First-principles data

crystal  system  theory  remark  thermochemical threshold energy at 0 K [eV]
gas-phase dissociative ionization e⁻ + AlCpH → AlH⁺ + Cp + 2 e⁻  -  r2SCAN-D4//ωB97X-D3(BJ)  not checked against measurements  10.40
gas-phase ion-pair formation e⁻ + TaCl4(NMe2) → TaCl4⁺ + NMe2⁻ + e⁻  -  ωB97M-V//ωB97X-D3(BJ)  not checked against measurements  9.93
electron-attachment-induced cleavage of vapor-phase CClBr₃ into neutral CClBr₂ and the atomic bromine anion  -  r2SCAN-D4//ωB97X-D3(BJ)  not checked against measurements  -1.24
gas-phase ion-pair formation e⁻ + nPrCHO → CH3CH2CH2CO⁺ + H⁻ + e⁻  parent molecule: butanal  PBE0-D3(BJ)//ωB97X-D3(BJ)  not checked against measurements  9.76
gas-phase dissociative ionization e⁻ + PH2(OEt) → PH(OEt) + H⁺ + 2 e⁻  -  PBE0-D3(BJ)//ωB97X-D3(BJ)  not checked against measurements  16.80
reaction TaClBr₄(g) + e⁻ → TaClBr₃⁺(g) + Br(g) + 2e⁻  -  B2GP-PLYP-D3(BJ)//ωB97X-D3(BJ)  not checked against measurements  9.84
gas-phase ion-pair formation e⁻ + GaH2(NEtMe) → GaH(NEtMe)⁺ + H⁻ + e⁻  -  CCSD(T)//ωB97X-D3(BJ)  not checked against measurements  9.08
gas-phase dissociative electron attachment e⁻ + SnH(OMe) → Sn(OMe)⁻ + H  -  r2SCAN-D4//ωB97X-D3(BJ)  not checked against measurements  1.55
gas-phase ion-pair formation e⁻ + Hf(OMe)4(NCMe) → Hf(OMe)4⁻ + MeCN⁺ + e⁻  NCMe: acetonitrile  ωB97M-V//ωB97X-D3(BJ)  not checked against measurements  12.94
formation of a rearranged SbH(SiH₃)⁺ ion via e⁻ + SbH₂(SiH₃) → SbH(SiH₃)⁺ + H + 2e⁻ in the gas phase  -  PBE0-D3(BJ)//ωB97X-D3(BJ)  not checked against measurements  10.80
the gas-phase dissociative electron attachment e⁻ + InMe2(iPr) → InMe(iPr)⁻ + CH3  -  r2SCAN-D4//ωB97X-D3(BJ)  not checked against measurements  1.16
the gas-phase dissociative electron attachment e⁻ + n-Si4H10 → SiH3SiH2SiH2⁻ + SiH3  parent molecule: tetrasilane  ωB97M-V//ωB97X-D3(BJ)  not checked against measurements  1.14
gas-phase ion-pair formation e⁻ + LaH(vinyl)2 → LaH(vinyl)⁺ + C2H3⁻ + e⁻  -  r2SCAN-D4//ωB97X-D3(BJ)  not checked against measurements  7.90
gas-phase ion-pair formation e⁻ + Ta(NtBu)(NEt2)3 → Ta(NtBu)(NEt2)2⁻ + NEt2⁺ (rearranged) + e⁻  -  B2GP-PLYP-D3(BJ)//ωB97X-D3(BJ)  not checked against measurements  8.72
gas-phase ion-pair formation e⁻ + ZnCl(NMe2) → Zn(NMe2)⁺ + Cl⁻ + e⁻  -  PBE0-D3(BJ)//ωB97X-D3(BJ)  not checked against measurements  8.15
reaction SnCl(NH₂)₂(g) + e⁻ → Sn(NH₂)₂⁺(g) + Cl(g) + 2e⁻  -  PBE0-D3(BJ)//ωB97X-D3(BJ)  not checked against measurements  10.53
gas-phase dissociative attachment (e + GeO(OH)₂ → OH⁻ + GeO(OH))  -  B2GP-PLYP-D3(BJ)//ωB97X-D3(BJ)  not checked against measurements  2.37
reaction InCl₂(NH₂)(g) + e⁻ → InCl₂⁻(g) + NH₂(g)  -  PBE0-D3(BJ)//ωB97X-D3(BJ)  not checked against measurements  -0.43
reaction SnF₃(g) + e⁻ → SnF₂⁺(g) + F(g) + 2e⁻  -  CCSD(T)//ωB97X-D3(BJ)  not checked against measurements  13.72
the gas-phase dissociative ionization e⁻ + LaHEt2 → LaEt2⁺ + H + 2 e⁻  -  B2GP-PLYP-D3(BJ)//ωB97X-D3(BJ)  not checked against measurements  7.54
gas-phase dissociative ionization e⁻ + MoCpCl(CO)3 → MoCl(CO)3⁺ + Cp + 2 e⁻  -  B2GP-PLYP-D3(BJ)//ωB97X-D3(BJ)  not checked against measurements  12.17
AlCl⁺ + SiH₃O + 2e⁻ channel in electron ionization of gas-phase AlCl(OSiH₃)  -  ωB97M-V//ωB97X-D3(BJ)  not checked against measurements  12.76
polar dissociation of an isolated SOF molecule to SO⁺ and F⁻ by electron impact  -  B2GP-PLYP-D3(BJ)//ωB97X-D3(BJ)  not checked against measurements  10.50
polar dissociation of an isolated WOF molecule to WO⁺ and F⁻ by electron impact  -  ωB97M-V//ωB97X-D3(BJ)  not checked against measurements  10.51